aqueous oxidation of the Si-H bond of SiH2(CH3)-H (a cluster model of hydrogen-rich SiC or SiCO) by HO2⁻, stepwise oxidative pathway, 1 M etchant, 3 added explicit waters; LC-ωPBE-D3(BJ)/SMD//B3LYP-D4 (remark: this method missed its lab check; the change with temperature is unreliable); log10 of the per-bond transition state theory rate in s⁻¹ at 80 °C in 1 M etchant: -4.5